Calculations on SiO2 (P6222) with PBE+D3 yield an energy relative to the C2/c phase of 6.75 meV atom⁻¹.